PBEsol gives monoclinic In2TaNbO8 (P2) an εs of 19.5.
HSE06 gives Mn2OSe (I-42d) (remark: not the ground state; without LO-TO splitting) a highest optical phonon frequency at Γ of 437 cm-1.
r2SCAN gives trigonal GaAl5N6 (P3m1) (-3% [0001] uniaxial strain) a mean transverse normal strain of 0.504 %.
PBEsol predicts that orthorhombic CrCo2 (Immm) has a spin polarisation of the electronic states near the Fermi level of -20.52 %, a Hill shear modulus of 143.8 GPa, a polycrystalline Young's modulus (Hill) of 366.7 GPa, a max. Γ phonon freq. (computed cell) of 269.8 cm-1, a largest atomic spin magnetic moment of 0.606 μB and a ν (Hill average) of 0.275.
vdW-DF-cx predicts that hexagonal VRuSi (P6_3/mmc) has a DOS near EF (about ±0.2 eV) of 0.705 states/eV per atom.
optB86b-vdW gives Sc2Ge2Se7 (C2/m) a theoretical band-gap energy of 0.00 eV.
HSE06 gives cubic LiCa4Al3N6 (Im-3m) (remark: without LO-TO splitting) a highest optical phonon frequency at Γ of 1145 cm-1.
r2SCAN predicts that Ca2Sc6O (Fm-3m) has a frequency of the lowest Γ-point optical mode (negative values denote imaginary frequencies) of 72.79 cm-1.